crystal; space group; case; functional; remark; result
MgPb3Sn2Te6; P-1; -; r2SCANh; -; "calculated largest Eg near the Fermi energy 1.142 eV; calculated highest occupied to lowest unoccupied eigenvalue gap 1.142 eV"
PuNiC2; Amm2; (010) facet, 6.8 Å film; HSE03; -; calculated VBM–CBM gap 0.00 eV
phi-AgIn2; -; -; vdW-DF2; -; average DOS within approximately ±0.4 eV of the Fermi level 0.494 states/eV per atom
Ni5Ag3; Fmmm; -; PBEsol+DMFT; -; "long-time d-shell moment in the paramagnet (maximum over sites) 0.426 Bohr magnetons; max. instantaneous d moment 1.020 Bohr magnetons; mass enhancement factor 2.861"
LaIrCu; C2/m; neutral point defect H(i), 36-atom cell; BLYP; -; average DOS within approximately ±0.4 eV of the Fermi level 0.522 states/eV per atom
Ag5PdAl9; R3; -; EAM (force field); -; "maximum phonon frequency at Γ (simulation cell) 274.6 1/cm; mixing enthalpy with respect to P-3m1 Ag2Al3 and P-3m1 Pd2Al3 1.891 meV/atom"
Sc3MnNi2; P4/mmm; (110) surface, 8.8 Å film; DFT-r2SCAN; -; "average DOS within approximately ±0.2 eV of the Fermi level 0.718 states/eV per atom; spin polarization near the Fermi level -6.83 %; largest on-site spin moment 3.923 Bohr magnetons"
Cs3RbTl2Cl10; Pmm2; -; DFT-r2SCAN; -; volume per atom 36.3 A^3/atom
Ba5V5O14; P-3m1; point defect Br(O) (2-fold site), 1 in 14; DFT-PBEsol; -; "average DOS within approximately ±0.4 eV of the Fermi level 0.430 states/eV per atom; spin polarization near the Fermi level 63.42 %; net μ_spin per cell 6 Bohr magnetons; largest on-site spin moment 1.509 Bohr magnetons"
YSc4N5; C2/m; neutral point defect V(Sc) (site 2 of 2), 30-atom cell; DFT-r2SCAN; -; "average displacement of first-nearest-neighbor atoms away from the defect site 0.173 Å; displacement d_max of the most displaced host atom 0.211 Å"
WP2; Cmc21; point defect Li(W), 1 in 12; r2SCAN+D3(BJ)+SOC; -; average DOS within approximately ±0.4 eV of the Fermi level 0.208 states/eV per atom
InAlB2N4; Pm; neutral point defect V(B) (site 1 of 2), 32-atom cell; DFT-PBEsol; doubtful: the moment doesn't fit the electron count, so bands are partly filled on this k-mesh; "net μ_spin per cell 2.81 Bohr magnetons; largest on-site spin moment 0.439 Bohr magnetons"